Calculated properties

We ran r²SCAN+U+V on Mn3O4 (manganomanganic oxide) [I4_1/amd, no. 141] (element: Mn) and found that its mean U by linear response in r2SCAN is 6.32 eV and its mean V to the ligands by linear response in r2SCAN is 0.92 eV.
When TcOF2 [Cc, no. 9] (element: Tc) is calculated with r²SCAN+U+V, the mean U by linear response in r2SCAN is 5.11 eV and the mean V to the ligands by linear response in r2SCAN is 1.71 eV.
We ran r²SCAN+U+V on Co2Ga2S5 [C2] (element: Co) and found that its mean U by linear response in r2SCAN is 6.27 eV and its mean V to the ligands by linear response in r2SCAN is 0.52 eV.
When KVMoF6 [Pmmm, no. 47] (element: Mo) is calculated with r²SCAN+U+V, the mean U by linear response in r2SCAN is 3.85 eV and the mean V to the ligands by linear response in r2SCAN is 1.41 eV.
We ran r²SCAN+U+V on ScVO3 [Cc, no. 9] (element: V) and found that its mean U by linear response in r2SCAN is 5.72 eV and its mean V to the ligands by linear response in r2SCAN is 1.11 eV.
We ran r²SCAN+U+V on Co2SiO4 (dicobalt silicate) [Fd-3m, no. 227] (element: Co) and found that its mean U by linear response in r2SCAN is 6.71 eV and its mean V to the ligands by linear response in r2SCAN is 0.74 eV.
We ran r²SCAN+U+V on CoF3 [C2/c] (element: Co) and found that its mean U by linear response in r2SCAN is 5.68 eV and its mean V to the ligands by linear response in r2SCAN is 1.25 eV.
We ran r²SCAN+U+V on szomolnokite (FeSO4·H2O) [C2/c] (element: Fe) and found that its mean U by linear response in r2SCAN is 7.02 eV and its mean V to the ligands by linear response in r2SCAN is 1.07 eV.
We ran r²SCAN+U+V on O3-potassium chromite (element: Cr) and found that its mean U by linear response in r2SCAN is 5.80 eV and its mean V to the ligands by linear response in r2SCAN is 0.97 eV.
When Li4Fe3CrO8 [R-3m, no. 166] (element: Fe) is calculated with r²SCAN+U+V, the mean U by linear response in r2SCAN is 4.69 eV and the mean V to the ligands by linear response in r2SCAN is 0.75 eV.
When AgTiF6 [P2_1/c, no. 14] (element: Ag) is calculated with r²SCAN+U+V, the mean U by linear response in r2SCAN is 5.05 eV and the mean V to the ligands by linear response in r2SCAN is 1.19 eV.
When CuNiF5 [C2] (element: Cu) is calculated with r²SCAN+U+V, the mean U by linear response in r2SCAN is 5.82 eV and the mean V to the ligands by linear response in r2SCAN is 0.76 eV.
We ran r²SCAN+U+V on ordered W0.5Mo0.5F3 [P4/mmm, no. 123] (element: W) and found that its mean U by linear response in r2SCAN is 3.65 eV and its mean V to the ligands by linear response in r2SCAN is 1.37 eV.
We ran r²SCAN+U+V on Rb2NaCrF6 [Fm-3m, no. 225] (element: Cr) and found that its mean U by linear response in r2SCAN is 5.24 eV and its mean V to the ligands by linear response in r2SCAN is 2.28 eV.
We ran r²SCAN+U+V on FeCr3S6 [R3, no. 146] (element: Fe) and found that its mean U by linear response in r2SCAN is 4.94 eV and its mean V to the ligands by linear response in r2SCAN is 0.42 eV.